DFT results

r²SCAN gives HfTi2N3 (P-3m1) a density of 8.55 g/cm³, an energy above competing phases of 37 meV/atom, a cohesive energy of 6.91 eV/atom and a states at Fermi level of 0.35 per eV per atom. r²SCAN predicts that LuNiB4 (I4/mmm, #139) has a shear modulus of 138 GPa and a Young's modulus of 337 GPa. r²SCAN gives Ni2Sn (P4/nmm, #129) a volume of 14 Å³ per atom. r²SCAN predicts that MnPd15S16(22-1) (C2/m, #12) has a surface energy of 0.9 J/m². r²SCAN gives CuAu-type NiPt(100) a surface energy of 2.3 J/m². r2SCAN+rVV10 gives MnPd15Se32 (P1, #1) a bulk modulus of 43 GPa. HSE06 gives InGa2Te3 (C2/m, #12) a computed band gap of 1.8 eV. r2SCAN+rVV10 predicts that Cs2Au2TiTe4 (P42/mcm, #132) has a density of 6.61 g/cm³, an energy above competing phases of -24 meV/atom and a cohesive energy of 3.51 eV/atom. r2SCAN+D4 gives NiTeSe(110) (Pmn21, #31) a surface energy of 0.5 J/m². r²SCAN gives Zr3Fe4Ge2Si2 (Immm, #71) a largest atomic moment of 2.28 μB, a magnetisation of 0.00 T, a size of the spin polarisation at Fermi level of 0.00 % and a lead of parallel spins over the best other order of -10 meV per magnetic atom. r²SCAN predicts that KBa3GeSe3 (I-43m, #217) has a volume of 36 Å³ per atom. r²SCAN gives BeAl2O4 (Pnma) a formation energy of -3.2 eV per atom. In experiments on it, the formation enthalpy is -2298.5 kJ/mol (chrysoberyl, 298 K). r2SCAN+U predicts that GdRhTiO5 (Pbam, #55) has a density of 6.79 g/cm³ and an energy above competing phases of -1 meV/atom. r²SCAN predicts that NbTc4Ge2 (P42/mnm, #136) has a net magnetic moment of 0.0 μB per atom. r²SCAN gives Ag5Al(11-21) (P-62m, #189) a surface energy of 1.0 J/m². HSE06, as a correction to r2SCAN+rVV10 gives VO(AsO4)·2H2O(010) (Pc, #7) an ionisation energy by HSE06 of 9.30 eV. r²SCAN gives ZrAl2Ge (I4/mmm, #139) a volume of 17 Å³ per atom. HSE06 predicts that CsGaTe2 (C2/c, #15) has a computed least direct gap of 2.38 eV. PBEsol predicts that BaLaPd4GeSi3 (P21/m, #11) has a net magnetic moment of 0.0 μB per atom. r²SCAN predicts that a neutral Sc vacancy in ScAl (P4) (Sc-rich) has a formation energy of 0.8 eV. r²SCAN predicts that BeRh2O4(102) (Pnma, #62) has a surface energy of 1.7 J/m². HSE06 gives cesium monosilicide (CsSi) (P42/nmc, #137) a computed least direct gap of 2.34 eV and a computed band gap with spin-orbit coupling of 2.20 eV. r²SCAN gives V3W11Mo2SnAs(001) (I4mm, #107) a surface energy of 0.6 J/m². r²SCAN gives RaAcS2 (I41/amd, #141) a volume of 32 Å³ per atom.